{"compound": "tantalum niobium oxide (TaNbO₅)", "space_group": "Pmc2₁, #26", "system": "+2.4% (010) biaxial strain", "method": "PBEsol", "ΔE vs. the undeformed cell [meV atom⁻¹]": 3.247, "average of the two in-plane principal stresses (tension taken as positive) [GPa]": 1.620}
{"compound": "ordered MoS₀.₇₅Te₁.₂₅", "space_group": "Cm, #8", "system": "-2.25% strain applied along the [100] axis", "method": "r2SCAN+rVV10", "ΔE vs. the undeformed cell [meV atom⁻¹]": 1.964, "tension-positive uniaxial stress [GPa]": -1.169}